Calculated properties

According to r2SCAN, KAuGa [Pnma] has a volume of 23.9 Å³/atom. At the r2SCAN+rVV10 level, a fluorite ThO2(110)/cubic GaAs(110) junction shows a work of separation of 1.30 J/m², a shortest distance across of 1.95 Å and an interface dipole of -2.83 eV. At the r2SCAN+rVV10 level, Pmmn TaNi3(010) on Fm-3m Cu(110), fit 4 shows a work of separation of 4.12 J/m², a shortest distance across of 2.28 Å and a contact potential of 0.305 eV. According to r2SCAN+rVV10 with HSE06 band edges, P42/mnm IrO2(100) on Pn-3m SiC2N4(110) (remark: this method failed a lab check: a barrier's change between two metals on one substrate) has an electron barrier of 3.35 eV and a hole barrier of 2.22 eV. According to r2SCAN+rVV10, a rock-salt MgO(100)/TiO2(100) (P42/mnm) junction has a work of separation of 0.927 J/m², a shortest distance across of 1.98 Å and an interface dipole of -2.56 eV. According to r2SCAN+rVV10, a loellingite FeAs2(101)/orthorhombic FeSe2(101) junction has a work of separation of 2.34 J/m², a shortest distance across of 2.30 Å and an interface dipole of 0.186 eV. At the r2SCAN+rVV10 with HSE06 band edges level, P63mc MgTe(10-10) on Fm-3m Mg2Si(111) shows a valence offset (film less substrate) of -1.56 eV and a conduction offset (film less substrate) of 1.01 eV. According to r2SCAN+rVV10, a fcc Cu(111)/trigonal BaMg2P2(0001) junction has a shortest distance across of 2.44 Å and an interface dipole of 1.95 eV. At the HSE06+SOC level, the Cd0.6875Zn0.3125Se–Cd0.75Mg0.25S0.6875Se0.125Te0.1875 heterointerface on InP(001) shows an electron barrier from the first layer into the second of 0.217 eV, a hole barrier from the first layer into the second of -0.0101 eV, a theoretical first layer's gap of 1.56 eV and a theoretical second layer's gap of 1.76 eV. At the r2SCAN+rVV10 with HSE06 band edges level, a film of fcc Cu(100) on monoclinic Al2Ge2O7(100) (remark: this method failed a lab check: a barrier's change between two metals on one substrate) shows an electron barrier of 3.41 eV and a hole barrier of 2.24 eV. According to HSE06+SOC, the GaSb0.4375As0.5625–In0.125Al0.875As0.625Sb0.375 heterointerface on InP(110) has an electron barrier from the first layer into the second of 0.510 eV, a hole barrier from the first layer into the second of 0.399 eV, a theoretical first layer's gap of 0.653 eV and a theoretical second layer's gap of 1.56 eV. According to r2SCAN+rVV10, P6/mmm TaB2(10-12) on Pmn21 Cu2ZnSiS4(110), fit 2 (remark: this method failed a lab check: work of separation) has a work of separation of 1.52 J/m². According to r2SCAN+rVV10, a cubic LaRh2(111)/rhombohedral LiCoO2(0001) junction (remark: this method failed a lab check: work of separation) has a work of separation of 2.17 J/m². At the r2SCAN+rVV10 level, a ferroelectric orthorhombic ZrO2(100)/orthorhombic GeS(001) junction shows a work of separation of 0.426 J/m², a shortest distance across of 2.01 Å and an interface dipole of 0.0441 eV. According to r2SCAN+rVV10 with HSE06 band edges, a film of cubic CdSe(110) on pyrochlore Gd2Sn2O7(110) (remark: 4f levels left out) has a valence offset (film less substrate) of 1.34 eV and a conduction offset (film less substrate) of -1.82 eV. According to r2SCAN+rVV10, a tetragonal Sn(110)/cubic BaF2(111) junction, fit 3 has a shortest distance across of 2.46 Å and an interface dipole of 0.715 eV. According to r2SCAN+rVV10 with HSE06 band edges, P42/nmc ZrO2(100) on P41212 SiO2(001), fit 3 has a valence offset (film less substrate) of 0.614 eV and a conduction offset (film less substrate) of -1.25 eV. According to r2SCAN+rVV10, an orthorhombic PtGe(001)/tetragonal Cu2ZnSiTe4(001) junction has a shortest distance across of 2.45 Å and an interface dipole of 0.591 eV. At the r2SCAN+rVV10 level, monolayer Sb2Te3 contacted by Sn(100) shows a unrelaxed work of separation of 0.440 J/m², a spacing of 3.18 Å, a work function of the contact of 4.21 eV and a change of vacuum level on adding the sheet of 0.155 eV. According to r2SCAN+rVV10 with HSE06 band edges, Pnma LaAsTe(001) on P63/mmc WSe2(0001) has a valence offset (film less substrate) of 1.04 eV and a conduction offset (film less substrate) of 0.0752 eV. At the r2SCAN+rVV10 with HSE06 band edges level, a film of cubic YSb(100) on cubic KCl(100), fit 2 (remark: this method failed a lab check: a barrier's change between two metals on one substrate) shows an electron barrier of 2.11 eV and a hole barrier of 4.48 eV. At the r2SCAN+rVV10 with HSE06 band edges level, a film of β-KBiS2(10-14) on trigonal BaMg2P2(10-11) shows a valence offset (film less substrate) of -0.996 eV and a conduction offset (film less substrate) of -1.06 eV. According to r2SCAN, BaGe on Ge(110) has an interface energy of 0.370 J/m². At the r2SCAN+rVV10 level, an orthorhombic Sc2Se3(001)/orthorhombic YAlO3(001) junction shows a work of separation of 1.45 J/m², a shortest distance across of 2.10 Å and an interface dipole of 1.10 eV.